When BeS$_{2}$Se$_{2}$Zn$_{3}$ (space group Cmm2) is calculated with LDA, the calculated band gap is 2.0 eV.
We ran evGW@r2SCAN on HgAlAsSe (space group R3m) and found that its calculated band gap is 1.2 eV.
We ran r2SCAN0 on Cd6Te5Se (space group Cm) and found that its calculated band gap is 2.3 eV.
We ran PBEsol on ordered Hf$_{0.25}$Ti$_{0.75}$C (space group Cmmm) (lattice parameters set to NbTi$_{3}$C$_{4}$ values) and found that its calculated band gap is 0.0 eV.
We ran HSE06 on BiCdF$_{6}$Rb (space group P312) (lattice parameters set to RbHgBiF$_{6}$ values) and found that its calculated band gap is 5.9 eV.
We ran optB86b-vdW on Cu2PdZn4 (space group I4/mmm) and found that its calculated band gap is 0.0 eV.
We ran WC on AgAuO$_{2}$ (space group Pmmm) (lattice parameters set to AgCuO$_{2}$ values) and found that its calculated band gap is 0.0 eV.
When Cu$_{2}$PdZr$_{2}$ (space group I4/mmm) is calculated with PBEsol, the calculated band gap is 0.0 eV.